First-principles data

Crystal & System & Theory & Average distance from each atom to its closest neighbor [Å] & Nb-site bond length averaged over the 6 nearest neighbours [Å] \\
\hline
pyrochlore cadmium niobate & at the lattice parameters of Cd$_2$Re$_2$O$_7$ & PBEsol & 2.026 & 1.952 \\